First-principles data

SiMe3(NMe2) adsorbed on bare MgO(100), coverage 0.71 per nm², intact / r2SCAN+rVV10 / shortest bond from adsorbate N to surface Mg 2.46 angstrom / largest change in Si-N bond length on adsorption 0.046 angstrom / largest change in C-N bond length on adsorption 0.022 angstrom